r2SCAN+rVV10 gives an YZn (100)/TiSi2 (010) (Cmcm) stack a separation work of 3.95 J m⁻², a shortest film–substrate distance of 2.94 Å and a contact potential difference Φ(YZn) − Φ(TiSi2) of -2.12 eV.
r2SCAN meta-GGA predicts that the PtSi/Si (110) contact, with interfacial Pd has an interfacial energy γ of 0.42 J m⁻².
r2SCAN+rVV10 predicts that a SnTe (100)/BaSiO3 (001) stack has a separation work of 0.54 J m⁻², a shortest film–substrate distance of 2.26 Å and an interfacial dipole energy of 1.88 eV.
r2SCAN+rVV10 gives a TaTe2 (20-1)/Ru2B3 (10-11) stack a separation work of 1.20 J m⁻², a shortest film–substrate distance of 2.28 Å and a contact potential difference Φ(TaTe2) − Φ(Ru2B3) of -0.42 eV.
r2SCAN with HSE06 band edges predicts that the Ta3Au/AlN (0001) contact (remark: this method failed its lab check) has a φBn of 2.54 eV and a φBp of 3.07 eV.
r2SCAN+rVV10 gives Pnma NiGe(001) on Pm-3m Sr3SnO(100) a separation work of 1.83 J m⁻², a shortest film–substrate distance of 3.03 Å and a contact potential difference Φ(NiGe) − Φ(Sr3SnO) of 1.70 eV.
r2SCAN+rVV10 with HSE06 band edges gives a RuO2 (101)/trigonal La2O3 (0001) stack (remark: this method failed a lab check: a barrier's change between two metals on one substrate) a φBn of 3.02 eV and a φBp of 2.26 eV.
HSE06 with r2SCAN's spin-orbit shift gives monolayer PdSe2 stacked on monolayer HfSe2 a calculated band gap of HfSe2 of 1.132 eV and a calculated band gap of PdSe2 of 2.252 eV.